* Be24HfMn in C2/m, No. 12, beryllium-site germanium (site 5 of 10), 1-in-24 replacement: DFT (PBE) a 8.515 angstrom, lattice parameter b 7.362 angstrom, unit-cell parameter c 8.598 angstrom, average nearest-neighbor distance at the 14-coordinate dopant site 2.502 angstrom, change in cell volume per atom 3.978 %
* MgAl3 in Cmmm, No. 65, aluminum-site silicon (next to 8 Al and 4 Mg), 1-in-24 replacement: DFT (PBEsol) energy of substitution 0.19 eV
* Cs2O in R-3m, (11-20) surface, 8.5 Å film: DFT (PBE) ionisation energy 2.04 eV
* α-quartz silicon dioxide, (0001) surface plane, film 7.3 angstroms in thickness: PET-OMat-S (machine-learned potential) surface formation energy 2.24 J/m^2; vs expt.: SiO2 (quartz, P3121): mean surface energy = 0.78 J/m² (powder)
* Si2GeO6 in C222: MACE-MPA-0 (machine-learned potential) average volume per atom 14.8 Å^3/atom
* PtPdAlZn in Fmmm, No. 69: DFT (PBEsol) near-Fermi-level density of states (DOS, window half-width ≈ 0.4 eV) 0.303 states/eV per atom
* MgCuZn2O4 in Pm: SevenNet-0 (machine-learned potential) heat of formation -1.48 eV atom⁻¹
* Y3Sc2InN6, thin (010)-oriented layer, film thickness ca. 7 Å, Miller indices {110} referred to the underlying tetragonal lattice: HSE06 hybrid DFT electron affinity 2.08 eV
* Nb3CN2 in P-6m2, Hf substituting for Nb (next to 3 C and 3 N), 1 in 12: DFT (PBE) (remark: doubtful: it includes the strain energy of another functional's geometry) energy of substitution 0.09 eV
* Ga2AsN in P-4m2, No. 115: MACE-MPA-0 (machine-learned potential) average volume per atom 17.1 Å^3/atom
* molybdenum(IV) telluride, neutral vacant tellurium site in a sheet, supercell of 36 atoms: DFT (PBEsol) thickness d from the bottommost to the topmost atom 3.804 angstrom, mean outward relaxation of the nearest neighbours around the defect -0.064 angstrom, greatest distance moved by any host atom 0.167 angstrom
* ZrTiSi2, thin (100)-oriented layer, film thickness ~8 Å, plane indexed on the ordered lattice, V replacing the outermost Ti atoms: HSE06 hybrid DFT calculated band gap 0.00 eV
* Na2LiN3O6 in Imm2, No. 44, (010) surface plane, film 10.3 angstroms in thickness: HSE06@PBE electron affinity 2.13 eV
* Ru4Pb4O13 in I-4m2, No. 119, neutral vacant lead site, supercell of 42 atoms: r2SCAN meta-GGA near-Fermi-level density of states (DOS, window half-width ≈ 0.4 eV) 0.532 states/eV per atom
* CaMgAsBr in Pmm2, No. 25: PW91 calculated maximum gap around the Fermi energy 1.006 eV, calculated HOMO-LUMO energy gap ΔE_HL 1.006 eV
* CoNi3Si8 in Pm-3m, No. 221: rSCAN near-Fermi-level density of states (DOS, window half-width ≈ 0.4 eV) 0.160 states/eV per atom
* KNaSe in F-43m, No. 216, (110) surface plane, film 10.3 angstroms in thickness: r2SCAN meta-GGA calculated band gap 2.36 eV
* AsSbSTe2 in R3m, No. 160, 2D sheet, 3 layers thick: PBE+D3(BJ) energy of cleavage 0.46 J/m^2
* YSc2InN4 in I-4m2, No. 119, neutral vacant scandium site (site 2 of 2), supercell of 32 atoms: DFT (PBE) mean outward relaxation of the nearest neighbours around the defect 0.186 angstrom, greatest distance moved by any host atom 0.223 angstrom
* WSiC2 in P3m1, No. 156: PET-OMat-S (machine-learned potential) heat of formation 0.30 eV atom⁻¹
* WMoSi4, thin (100)-oriented layer, ~9 Å thick ({110} of the parent tetragonal lattice), outermost Mo replaced by V: r2SCAN meta-GGA near-Fermi-level density of states (DOS, window half-width ≈ 0.2 eV) 0.350 states/eV per atom, DOS spin polarization near E_F -30.89 %, maximum spin magnetic moment on a single atom 1.424 Bohr magnetons
* hafnium zirconate in I4_1/a, No. 88, neutral vacant hafnium site, vs. pure elements, 24 atoms/cell: DFT (PBE) (remark: doubtful: it includes the strain energy of another functional's geometry) formation energy E_f 16.38 eV
* Hf7ZrCN7 in P1, No. 1, nitrogen-site chlorine (site 1 of 7), 1-in-14 replacement: DFT (PBEsol) (remark: doubtful) energy of substitution 3.91 eV
* reidite (ZrSiO4) in I41/a: rigid-ion Morse (force field) highest Γ-point phonon frequency of the simulation cell 919.5 1/cm